DFT results

the Pt-Cu-Al compound Pt2CuAl2 (P4/mbm) was studied in r²SCAN+rVV10, where its density of states within about 0.4 eV of the Fermi level equals 0.224 states/eV per atom. CoAl6Ge2 (cobalt aluminum germanide) (P31m) was studied in DFT-r2SCAN, where its lattice constant a equals 6.612 Å and its lattice constant c equals 3.744 Å. Within DFT-PBEsol, the LaIr2GeSi(100) surface (I4mm) (4.1 Å thick film) (remark: doubtful) is found to have a work function of 4.2 eV. Within DFT-PBEsol, the (010) surface of Cd2HgSeTe2 (Cm) (6.8 Å film) is found to have a surface energy of 0.3 J/m2. Within PET-MAD-S 1.6+D3(BJ) (machine-learned potential), ordered Hg0.25Zn0.25Cd0.5S (Amm2) is found to have a transverse speed of sound in a polycrystal of 1.758 km/s and an elastic Debye temperature of 205.9 K. Within SCAN, a neutral O interstitial defect (O_i) in Mg-Sc-Zr compound MgScZr (P4/nmm) (24-atom simulation cell) is found to have a density of states within about 0.4 eV of the Fermi level of 0.855 states/eV per atom. Substitutional Ca on the Mg site (Ca_Mg) (next to 5 Mg, 8 Rh and 1 Sc) in Mg-Sc-Rh compound Mg4ScRh5 (P4/mmm) (1 out of 16) was studied in DFT-r2SCAN, where its lattice constant a equals 3.143 Å, its lattice constant c equals 15.54 Å, its mean distance from the doped site to its 14 nearest neighbours equals 2.955 Å and its change in volume per atom equals 1.530 %. the Nb-Co-Pt-Al compound NbCoPtAl (F222) was studied in DFT (LDA), where its net magnetic moment equals 0.2 μB/atom.